Computed values

Within r2SCAN with semicore states, a Ga atom (bonded to 4 O at 1.83 to 1.93 Å) in amorphous InGaZnO4 of low density (5.53 g/cm³) (defect-free, quenched sample 5) (remark: such values missed their lab check; a learned potential made the glass) is found to have a ⁷¹Ga C_Q of 16.5 MHz.